Calculated properties

Within HSE06 on r2SCAN+rVV10 geometries, planar-constrained hexagonal h-GaN with 8.33% of the cations replaced by In (stress-free, one quasi-random Ga44In4N48 cell) (remark: this method missed its lab check) is found to have a calculated bandgap (counting any defect levels) of 2.52 eV. polar orthorhombic (Pca21) ZrO2 with C on 3.12% of the cation sites (stress-free, one quasi-random Zr31CO64 cell, uniform polarization reversal with the polar and spacer layers swapping roles) was studied in HSE06 on r2SCAN+rVV10 geometries, where its calculated bandgap (at the transition state) equals 5.49 eV. Within HSE06, B-substituted wurtzite AlN (8.33% of all cation sites) with neighboring c-plane cation layers filled one by one (stress-free, Al44B4N48 cell) (remark: this method missed its lab check) is found to have a calculated bandgap (counting any defect levels) of 4.95 eV. Within PBEsol with spin-orbit coupling, the SnS-type GeSe monolayer (at +2% biaxial strain, relaxed from a polar start) (remark: not checked against measurements) is found to have a calculated bandgap of 1.05 eV. a bilayer of α-In2Se3-type Ga2S3 (fourfold side down) in AbBcA CaAbC stacking (sites lettered from the bottom, anions in capitals) was studied in LDA (remark: not checked against measurements), where its calculated bandgap equals 0.22 eV. Within HSE06 on r2SCAN+rVV10 geometries, the 180° DW on (010) in o-ZrO2 (Pca21) (with the tetragonal pattern reversed and the polar layers in register, which is locally Pbca, strained across the polar axis by -3% along a and 0% along b) (remark: not checked against measurements) is found to have a calculated bandgap (of a single domain, on the supercell's k-mesh) of 5.57 eV, a calculated bandgap (with the walls, on the supercell's k-mesh) of 5.47 eV, a ΔEv (relative to single domain) of -0.01 eV and a CBM relative to the single-domain CBM of -0.10 eV. polar orthorhombic (Pca21) Hf0.5Zr0.5O2 with La on 6.25% of the cation sites and Ta on 6.25% of the cation sites ((001) film at 0% biaxial strain, one quasi-random Hf14Zr14La2Ta2O64 cell) was studied in r2SCAN (remark: not checked against measurements), where its calculated bandgap (counting any defect levels) equals 4.14 eV. Within HSE06 on r2SCAN+rVV10 geometries, Ti-doped antipolar orthorhombic Pbca ZrO2 with 6.25% of the cation sites occupied by Ti (clamped to the polar phase's (001) plane at -1% biaxial strain, in its own lowest orientation, one quasi-random Zr30Ti2O64 cell) (remark: not checked against measurements) is found to have a calculated bandgap (counting any defect levels) of 4.67 eV. Within HSE06 on r2SCAN+rVV10 geometries, the (31-40)-plane 180° domain wall of wz-MgTe (an IDB* with a kink every 3½ cells, whose step moves those kinks, at -3% biaxial strain across the polar axis) (remark: not checked against measurements; small changes of the gap are unreliable) is found to have a calculated bandgap (of a single domain, on the supercell's k-mesh) of 3.27 eV, a calculated bandgap (with the walls, on the supercell's k-mesh) of 3.31 eV, a ΔEv (relative to single domain) of 0.00 eV and a CBM relative to the single-domain CBM of 0.04 eV. polar o-Hf0.5Zr0.5O2 with 12.5% of the cations replaced by Fe and 3.12% of the O sites left vacant as compensation (stress-free, one quasi-random Hf14Zr14Fe4O62 cell, uniform polarization reversal through the tetragonal structure) was studied in HSE06 on r2SCAN+rVV10 geometries, where its calculated bandgap (at the transition state) equals 3.74 eV. Within HSE06 on r2SCAN+rVV10 geometries, polar orthorhombic (Pca21) ZrO2 with Sr on 3.12% of the cation sites and compensating vacancies on 1.56% of the O sites ((111) film at -2% biaxial strain, one quasi-random Zr31SrO63 cell) (remark: not checked against measurements) is found to have a calculated bandgap (counting any defect levels) of 5.10 eV. polar orthorhombic (Pca21) Hf0.5Zr0.5O2 with uncompensated vacancies on 3.12% of the O sites ((111) film at 0% biaxial strain, one quasi-random Hf16Zr16O62 cell) was studied in HSE06 on r2SCAN+rVV10 geometries (remark: not checked against measurements), where its calculated bandgap (counting any defect levels) equals 2.36 eV. Pb-substituted rutile TiO2 (8-f.u. supercell, 2 Pb_Ti, 2 oxygen vacancies) (lowest arrangement found, stress-free, space group Cm) was studied in HSE06 on r2SCAN+rVV10 geometries (remark: not checked against measurements; the rutile cell is probably only metastable; the rutile cell is partly reconstructed), where its calculated bandgap equals 3.33 eV. Within DD-PBE0 on r2SCAN+rVV10 geometries, rutile TiO2 with 1 Al for Ti and 1 interstitial H in 8 formula units (lowest arrangement found, (001) film at 0% biaxial strain, space group P1) (remark: not checked against measurements) is found to have a calculated bandgap of 3.49 eV. Within HSE06, wurtzite AlN with Mg on 8.33% of the cation sites and Hf on 8.33% of the cation sites (stress-free, one quasi-random Al40Mg4Hf4N48 cell) (remark: this method missed its lab check) is found to have a calculated bandgap (counting any defect levels) of 3.98 eV. Within HSE06 on r2SCAN+rVV10 geometries, rutile-phase TiO2 containing 2 Al in place of Ti and 1 vacant O site per 16 formula units (lowest arrangement found, (100) film at -2% biaxial strain, space group Cm) (remark: not checked against measurements; the rutile cell can't hold a distortion that may lower it) is found to have a calculated bandgap of 3.58 eV. Within HSE06 on r2SCAN+rVV10 geometries, the 180° domain wall on (10-10) in R3c LiTaO3 (the X wall, at +3% biaxial strain across the polar axis) (remark: not checked against measurements) is found to have a calculated bandgap (of a single domain, on the supercell's k-mesh) of 5.28 eV, a calculated bandgap (with the walls, on the supercell's k-mesh) of 4.86 eV, a ΔEv (relative to single domain) of 0.07 eV and a CBM relative to the single-domain CBM of -0.35 eV. Within HSE06 on r2SCAN+rVV10 geometries, polar o-ZrO2 with 6.25% of the cations replaced by Gd and 1.56% of the O sites left vacant as compensation (clamped to the polar phase's (001) plane at 0% biaxial strain, in its own lowest orientation, one quasi-random Zr30Gd2O63 cell) (remark: not checked against measurements; 4f levels left out) is found to have a calculated bandgap (counting any defect levels) of 5.04 eV. polar orthorhombic Hf0.5Zr0.5O2 (space group Pca2₁) ((111) film at -1% biaxial strain, one quasi-random Hf16Zr16O64 cell, uniform polarization reversal through the tetragonal structure) was studied in HSE06 on r2SCAN+rVV10 geometries, where its calculated bandgap (at the transition state) equals 6.07 eV. the 180° domain wall on (11-20) in wurtzite BeO (the armchair inversion boundary, at -4% biaxial strain across the polar axis) was studied in HSE06 on r2SCAN+rVV10 geometries (remark: not checked against measurements; small changes of the gap are unreliable), where its calculated bandgap (of a single domain, on the supercell's k-mesh) equals 10.14 eV, its calculated bandgap (with the walls, on the supercell's k-mesh) equals 10.22 eV, its ΔEv (relative to single domain) equals -0.05 eV and its CBM relative to the single-domain CBM equals 0.02 eV. t-phase Hf0.5Zr0.5O2 (P42/nmc) with 3.12% Mg (cation-site basis) and 1.56% compensating O vacancies (O-site basis) (clamped to the polar phase's (111) plane at +1% biaxial strain, in its own lowest orientation, one quasi-random Zr16Hf15MgO63 cell) was studied in r2SCAN (remark: not checked against measurements; the tetragonal cell is distorted, and is tetragonal only on average), where its calculated bandgap (counting any defect levels) equals 4.60 eV. the NbOI2-type NbOBr2 monolayer (at +4% biaxial strain, relaxed from a polar start) was studied in LDA (remark: not checked against measurements), where its calculated bandgap equals 0.87 eV. Within LDA, vacancy-compensated Lu-doped HfO2 in the antipolar Pbca structure, 18.8% Lu on cation sites, 4.69% V_O on O sites (stress-free, one quasi-random Hf26Lu6O61 cell) (remark: not checked against measurements) is found to have a calculated bandgap (counting any defect levels) of 3.99 eV. polar orthorhombic (Pca21) ZrO2 with Sn on 12.5% of the cation sites (stress-free, one quasi-random Zr28Sn4O64 cell) was studied in HSE06 on r2SCAN+rVV10 geometries (remark: not checked against measurements), where its calculated bandgap (counting any defect levels) equals 5.31 eV.